DFT results

| formula | symmetry | system | theory | remark | result |
|---|---|---|---|---|---|
| P₂PtSi₃ | P1 | O atom occupying a P lattice site, site at 0.94 0.56 0.6, multiplicity 1, Wyckoff letter a | r²SCAN with HSE06 band edges | - | ε(0/+1) − E_v 0.58 eV; E_c − ε(0/+1) 0.44 eV; ε(-1/0) − E_v 0.93 eV; E_c − ε(-1/0) 0.09 eV |
| MgZn₃Se₄ (magnesium zinc selenide) | I-42m | Ni atom occupying a Mg lattice site | r²SCAN with HSE06 band edges | - | ε(0/+1) − E_v 0.42 eV; E_c − ε(0/+1) 2.25 eV; ε(-1/0) − E_v 2.07 eV; E_c − ε(-1/0) 0.60 eV |
| Sr₃ZnPdO₆ (strontium zinc palladium oxide) | R-3c | O-site vacancy | HSE | - | ε(+1/+2) − E_v 0.55 eV; E_c − ε(+1/+2) 3.28 eV; ε(0/+1) − E_v 1.62 eV; E_c − ε(0/+1) 2.20 eV; ε(-1/0) − E_v 2.75 eV; E_c − ε(-1/0) 1.08 eV |
| Mg₆S₅Se | C2/m | Se-site vacancy | DD-RSH-CAM | - | ε(+1/+2) − E_v 2.57 eV; E_c − ε(+1/+2) 1.57 eV; ε(0/+1) − E_v 2.88 eV; E_c − ε(0/+1) 1.26 eV |
| w-BN | P63mc | N on B's site | HSE | - | ε(+1/+2) − E_v 1.27 eV; E_c − ε(+1/+2) 5.26 eV; ε(0/+1) − E_v 2.53 eV; E_c − ε(0/+1) 4.01 eV; ε(-1/0) − E_v 4.68 eV; E_c − ε(-1/0) 1.86 eV |
| rhombohedral B₄C | - | C-site vacancy, site at 0 0 0, multiplicity 3, Wyckoff letter a | HSE | - | ε(-1/0) − E_v 1.59 eV; E_c − ε(-1/0) 0.94 eV; ε(-2/-1) − E_v 2.40 eV; E_c − ε(-2/-1) 0.13 eV |
| Rb2PtCl6 | Fm-3m | interstitial Pt | HSE | - | ε(-2/-1) − E_v 2.94 eV; E_c − ε(-2/-1) 0.22 eV |
| Cu2CdGeTe2Se2 | C2 | Cu vacancy | r²SCAN+rVV10 with HSE06 band edges | - | ε(-1/0) − E_v 0.04 eV; E_c − ε(-1/0) 0.75 eV |
| HLaPo | P-6m2 | Cu at an interstitial site | HSE | - | ε(0/+1) − E_v 2.22 eV; E_c − ε(0/+1) 0.02 eV |
| monoclinic HfO₂ | - | N-Si pair (N_O–Si_Hf) | r²SCAN | N_O–Si_Hf(+4) has rearranged away from the named sites | ε(+3/+4) − E_v 0.26 eV |
| InNbO₄ (indium niobium oxide) | P2/c | Cl atom occupying an O lattice site, on the 4g position, fractional coordinates 0.24, 0.12, 0.6 | HSE | - | ε(0/+1) − E_v 4.02 eV; E_c − ε(0/+1) 0.85 eV; ε(-1/0) − E_v 4.21 eV; E_c − ε(-1/0) 0.67 eV |
| LaGaTe2 | P21/m | As on Te's site, site 2e at 0.72 0.25 0.93 | r²SCAN+rVV10 with HSE06 band edges | further charges may be stable | ε(-1/+1) − E_v 0.13 eV; E_c − ε(-1/+1) 1.39 eV |
| Cu2ZnSiS4 | Pmn21 | Cu on Zn's site | DD-RSH-CAM | - | ε(-1/0) − E_v 0.94 eV; E_c − ε(-1/0) 2.36 eV |
| MgAl₂S₄ (magnesium aluminum sulfide) | R-3m | Al interstitial | HSE | further charges may be stable | ε(+2/+3) − E_v 1.03 eV; E_c − ε(+2/+3) 1.95 eV; ε(+1/+2) − E_v 1.10 eV; E_c − ε(+1/+2) 1.88 eV |
| parascandolaite (F₃KMg) | - | Sc atom occupying a Mg lattice site | HSE | - | ε(0/+1) − E_v 7.98 eV; E_c − ε(0/+1) 1.63 eV |
| Br₆K₂Se | P4/mnc | Br interstitial | r²SCAN+rVV10 with HSE06 band edges | - | ε(0/+1) − E_v 1.57 eV; E_c − ε(0/+1) 0.91 eV; ε(-1/0) − E_v 2.00 eV; E_c − ε(-1/0) 0.47 eV |
| Ba₂ZnO₃ (barium zinc oxide) | C2/c | N atom occupying an O lattice site, 4e site (0, 0.41, 0.25) | HSE | - | ε(0/+1) − E_v 0.71 eV; E_c − ε(0/+1) 3.70 eV; ε(-1/0) − E_v 1.99 eV; E_c − ε(-1/0) 2.42 eV |
| β-Li₃O₄Ta | - | N atom occupying an O lattice site, Wyck. 8f, x/a = 0.17, y/b = 0.38, z/c = 0.86 | r²SCAN with HSE06 band edges | - | ε(+2/+3) − E_v 1.12 eV; E_c − ε(+2/+3) 5.09 eV; ε(-1/0) − E_v 2.10 eV; E_c − ε(-1/0) 4.11 eV |
| Ga₂Se₂Te | I4₁md | F atom occupying a Te lattice site | r²SCAN+rVV10 with HSE06 band edges | - | ε(0/+1) − E_v 1.09 eV; E_c − ε(0/+1) 1.44 eV; ε(-1/0) − E_v 1.31 eV; E_c − ε(-1/0) 1.22 eV |
| wolframite InTaO4 | P2/c | O vacancy, site 4g at 0.24 0.12 0.6 | DD-RSH-CAM | further charges may be stable | ε(0/+2) − E_v 4.14 eV; E_c − ε(0/+2) 2.37 eV; ε(-1/0) − E_v 5.58 eV; E_c − ε(-1/0) 0.92 eV; ε(-2/-1) − E_v 5.92 eV; E_c − ε(-2/-1) 0.58 eV |
| As₂BaF₁₂ | P1 | As interstitial | HSE | - | ε(+1/+3) − E_v 2.55 eV; E_c − ε(+1/+3) 5.50 eV |
| Mg4ZrN4 | P-1 | Al on Zr's site | HSE | - | ε(-1/0) − E_v 0.68 eV; E_c − ε(-1/0) 1.73 eV |
| Zn2SiO4 | I-42d | Cl on O's site | r²SCAN with HSE06 band edges | - | ε(0/+1) − E_v 4.67 eV; E_c − ε(0/+1) 0.06 eV |
| β-Ga₂O₃ | C2/m | C-Ge pair (C_O–Ge_Ga) | r²SCAN | the host may rearrange around C_O–Ge_Ga(+7); C_O–Ge_Ga(+7) may not be converged; C_O–Ge_Ga(+5) may not be converged; the host may rearrange around C_O–Ge_Ga(+5) | ε(+5/+7) − E_v -0.11 eV |